Computed values

HSE12s run on Fe₆PdNi₅ (010) [Cmmm, orthorhombic], 10.6 Å thick (remark: doubtful: the cells may be in different spin or electronic states, so their differences needn't come from the stated change) finished: magnetic moment = 1.97 μ_B/atom